Measurements on unstrained PbS (halite, Fm-3m) find an electron mass of 0.16 m_e. With r2SCAN+rVV10, we obtain for PbS [P63mc] (-2% biaxial strain in the (0001) plane) an electron band mass of 0.19 m_0.
Calculations on COSe [R3m, #160] (in the COS lattice) with HSE06+D3 (remark: doubtful) yield an electron band mass of 1.27 m_0.
Calculations on PdCs2O2 [Immm, #71] with PBEsol yield an electron band mass of 1.12 m_0.
Calculations on C38H22 [P21/c, #14] (under an applied pressure of 1 GPa) with PBEsol+D3 (remark: doubtful) yield an electron band mass of 3.06 m_0.
With MS1, we obtain for HgK2Cl4 [C2/m, #12] an electron band mass of 0.52 m_0.
Calculations on phosphorus(III) fluoride (PF3) [Ama2, #40] (under an applied pressure of 8 GPa) with r2SCAN+D3(BJ) (remark: doubtful) yield an electron band mass of 2.09 m_0.
Calculations on HgMg5S4Se2 [P3m1, #156] with PBEsol yield an electron band mass of 0.20 m_0.
Calculations on TlSeS [P21/c] with TASK yield an electron band mass of 0.62 m_0.
Calculations on Li4HF3 [Pm-3m, #221] (-0.75% strain applied along the [111] axis) with HSE06 (remark: doubtful: the differences between the cells may be largely numerical noise or rounding) yield an electron band mass of 1.21 m_0.
With LDA, we obtain for orthorhombic perovskite magnesium metagermanate an electron band mass of 0.37 m_0.
With r2SCAN, we obtain for AgSbF4 [Pmn21, #31] an electron band mass of 0.60 m_0.
With PBEsol, we obtain for cubic bismuth tin oxide (under biaxial strain of +2% in the (110) plane) an electron band mass of 0.38 m_0.
Calculations on HgPbSe2 [P3m1, #156] with revTPSS yield an electron band mass of 0.14 m_0.
Calculations on PtSnS4 [P3m1, #156] with rev-vdW-DF2 yield an electron band mass of 0.54 m_0.
With rMS-RPBEl, we obtain for GaAlCs2C4O12 [P-1, #2] (remark: doubtful) an electron band mass of 1.31 m_0.
With LDA, we obtain for C4Cl6 [C2/m, #12] (under an applied pressure of 6 GPa) (remark: doubtful) an electron band mass of 1.03 m_0.
Calculations on In4ZnP4S [R3m, #160] with r2SCAN yield an electron band mass of 0.10 m_0.
With r2SCAN, we obtain for dimagnesium silicate (Mg2SiO4) [P-3m1, #164] (under biaxial strain of -0.8% in the (0001) plane) an electron band mass of 0.42 m_0.
With PBEsol, we obtain for thallium hexachlorostannate (Tl2SnCl6) [Fm-3m, #225] (under biaxial strain of -1.5% in the (001) plane) an electron band mass of 0.40 m_0.
With LDA, we obtain for Te2O2SeS [Pm, #6] (under biaxial strain of -2% in the (001) plane) (remark: doubtful) an electron band mass of 0.27 m_0.
Calculations on caesium silver bismuth bromide (Cs2AgBiBr6) [Fm-3m, #225] (under an applied pressure of 3 GPa) with PBEsol yield an electron band mass of 0.27 m_0.
With r2SCAN+D3(BJ), we obtain for C22H15F2O6P [P1, #1] (remark: doubtful) an electron band mass of 6.39 m_0.
With r2SCAN, we obtain for HgPb2Se2Cl2 [C2/m, #12] an electron band mass of 0.49 m_0.
With SCAN, we obtain for barium metasilicate (BaSiO3) [R-3m, #166] (under biaxial strain of +0.75% in the (0001) plane) an electron band mass of 0.41 m_0.
With PBEsol, we obtain for GeSi13 [Cm, #8] (under an applied pressure of 1.5 GPa) (remark: doubtful) an electron band mass of 0.26 m_0.
Calculations on Mg4SiGe3P2As6 [P1, #1] (+1.5% strain applied along the [001] axis) with PBEsol yield an electron band mass of 0.15 m_0.
With r2SCAN, we obtain for monoclinic magnesium wolframate (under biaxial strain of +1% in the (001) plane) an electron band mass of 2.14 m_0.
As measured, unstrained SnS (orthorhombic, Pnma) has an electron mass of 0.45 m_e (density-of-states). Calculations on α-SnS [Pnma] (-1.6% biaxial strain in the (001) plane) with PBEsol (remark: doubtful: it relaxed to a cell whose proportions differ from the given one's by over 8%) yield an electron band mass of 0.17 m_0.
Calculations on Ba2SrCdTe4 [Imma] (Imma order with 62% unlike pairs) with r2SCAN yield an electron band mass of 0.18 m_0.
With HSE06, we obtain for Hg3PbS4 [P-43m, #215] an electron band mass of 0.42 m_0.
Calculations on C2Cl4N3P [Cmcm, #63] with rVV10 (remark: doubtful) yield an electron band mass of 3.62 m_0.
Calculations on Si3H12AlN [R3m] with LDA yield an electron band mass of 1.04 m_0.